Simulation summary

Compound & Symmetry & Theory & Result \\
\hline
SrV3O7 & Pmmn & r2SCAN+U, with HSE06's ε∞ & maximum zone-center phonon frequency with LO-TO splitting 1067 1/cm \\
copper mercury manganese oxide (CuHgMn₂O₆) & C2/m, #12 & r2SCAN+U, with HSE06's ε∞ & maximum zone-center phonon frequency with LO-TO splitting 717 1/cm; birefringence Δn at zero frequency 1.03 \\
YCrGeO5 & Pbam & r2SCAN+U, with HSE06's ε∞ & maximum zone-center phonon frequency with LO-TO splitting 880 1/cm; 1/ε∞ − 1/ε_0 0.1645 \\
Ba4Mo3O10 & I4/mmm & r2SCAN+U, with PBEsol+U's ε∞ & maximum zone-center phonon frequency with LO-TO splitting 650 1/cm; Reststrahlen band width (Re ε < 0) within 770–1250 cm⁻¹ 0 1/cm \\
calcium iron rhodium oxide (Ca₃FeRhO₆) & R-3c, #167 & r2SCAN, with HSE06's ε∞ & maximum zone-center phonon frequency with LO-TO splitting 685 1/cm \\
manganese iron tantalum oxide (Mn₂FeTaO₆) & R3, #146 & r2SCAN+U, with HSE06's ε∞ & maximum zone-center phonon frequency with LO-TO splitting 750 1/cm; maximum principal refractive index n_max 2.27 \\
LuVO₃ perovskite & - & r2SCAN+U, with HSE06's ε∞ & maximum zone-center phonon frequency with LO-TO splitting 717 1/cm; birefringence Δn at zero frequency 1.03 \\
hexagonal GdInO₃ & - & r2SCAN, with HSE06's ε∞ & maximum zone-center phonon frequency with LO-TO splitting 645 1/cm; birefringence Δn at zero frequency 0.08 \\
Ni₃Mo₂O₈(TeO₃) & C2/m, #12 & r2SCAN+U, with HSE06's ε∞ & maximum zone-center phonon frequency with LO-TO splitting 984 1/cm \\
Gd₂GaSbO₇ & Imma, #74 & r2SCAN, with HSE06's ε∞ & maximum zone-center phonon frequency with LO-TO splitting 767 1/cm; Reststrahlen band width (Re ε < 0) within 770–1250 cm⁻¹ 0 1/cm \\
Ni₂Co(PO₄)₂ & P2₁/c, #14 & r2SCAN+U, with HSE06's ε∞ & maximum zone-center phonon frequency with LO-TO splitting 1156 1/cm \\
spinel Fe₂GeO₄ & - & r2SCAN, with HSE06's ε∞ & maximum zone-center phonon frequency with LO-TO splitting 761 1/cm; Reststrahlen band width (Re ε < 0) within 770–1250 cm⁻¹ 0 1/cm \\
CaTiF5 & C2/c & r2SCAN+U, with HSE06's ε∞ & maximum zone-center phonon frequency with LO-TO splitting 709 1/cm; birefringence Δn at zero frequency 0.279 \\
Li4Al3Cr3Sb2O16 & Cm & r2SCAN+U, with HSE06's ε∞ & maximum zone-center phonon frequency with LO-TO splitting 831 1/cm \\
cadmium manganese telluride (Cd₂MnTe₃) & P3m1, #156 & r2SCAN+rVV10, with PBEsol+U's ε∞ & maximum zone-center phonon frequency with LO-TO splitting 201 1/cm \\
SrFeSbO₅ & C2/c, #15 & r2SCAN, with HSE06's ε∞ & maximum zone-center phonon frequency with LO-TO splitting 814 1/cm; birefringence Δn at zero frequency 0.7 \\
Na₂CoGeO₄ & Pmn2₁, #31 & r2SCAN+U, with HSE06's ε∞ & maximum zone-center phonon frequency with LO-TO splitting 801 1/cm \\
Fe15O16 & P1 & r2SCAN+U, with HSE06's ε∞ & maximum zone-center phonon frequency with LO-TO splitting 621 1/cm; maximum principal refractive index n_max 2.50 \\
magnesium manganese telluride (MgMnTe₂) & I-42d, #122 & r2SCAN, with PBEsol+U's ε∞ & maximum zone-center phonon frequency with LO-TO splitting 269 1/cm \\
Ca3VO6 & Cmc21 & r2SCAN, with HSE06's ε∞ & maximum zone-center phonon frequency with LO-TO splitting 887 1/cm; birefringence Δn at zero frequency 1.17 \\
gadolinium copper oxide (Gd₃CuO₆) & P-1, #2 & r2SCAN+U, with HSE06's ε∞ & maximum zone-center phonon frequency with LO-TO splitting 673 1/cm; birefringence Δn at zero frequency 1.37 \\
Co2FeO4 & Imma & r2SCAN+U, with HSE06's ε∞ & maximum zone-center phonon frequency with LO-TO splitting 685 1/cm; 1/ε∞ − 1/ε_0 0.0985 \\
lanthanum molybdenum oxide (LaMoO₄) & C2/c, #15 & r2SCAN+U, with HSE06's ε∞ & maximum zone-center phonon frequency with LO-TO splitting 822 1/cm \\
strontium vanadium oxide (Sr₂V₃O₉) & Cc, #9 & r2SCAN+U, with HSE06's ε∞ & maximum zone-center phonon frequency with LO-TO splitting 978 1/cm; maximum principal refractive index n_max 1.98 \\